The (100) surface plane of Ga₃NAsSb (No. 44) (3.7 Å film) was studied in GGA-PBEsol, where its work function equals 4.51 eV.
The (100) surface plane of La₂Ni₂Zn (No. 71) (8.6 Å film) was studied in MS1, where its work function equals 2.79 eV.
Within r2SCAN+D3(BJ)-ATM, the (100) surface plane of Sc₂Ru₃In (No. 65) (4.4 Å film) is found to have a work function of 3.90 eV.
Within HISS, the (010) surface plane of RuNi₅ (No. 59) (7.5 Å film) (remark: doubtful) is found to have a work function of 4.14 eV.
A (100) thin film of Ta₂NbAl₂ (about 14 Å thick (on the ordered crystal's own axes), with Zn for the outermost Al) was studied in HSE06 hybrid DFT, where its work function equals 4.26 eV.
Within AM05, the (10-10) surface of ScAuSn (P63mc) (11.8 Å film) is found to have a work function of 4.33 eV.
The (110) surface plane of LaSc₂Al₃ (No. 123) (4.9 Å film) was studied in HSE12s+SOC, where its work function equals 3.11 eV.
Within WC, the (010) surface plane of Mg₄La₂PtPd (No. 38) (10.7 Å film) is found to have a work function of 2.63 eV.
A neutral vanadium antisite on the molybdenum site in a sheet of MoVS₄ (36-atom cell) was studied in r2SCAN meta-GGA, where its work function equals 6.15 eV.
Within r2SCAN meta-GGA, the (100) surface plane of ZrWSi (No. 62) (10.4 Å film) is found to have a work function of 3.12 eV.
Within r2SCAN meta-GGA, the (110) surface plane of LaSc₂Ni (No. 123) (11.4 Å film) is found to have a work function of 3.15 eV.
The (0001) surface plane of Pt₃In (No. 194) (6.9 Å film) was studied in r2SCAN meta-GGA, where its work function equals 5.13 eV.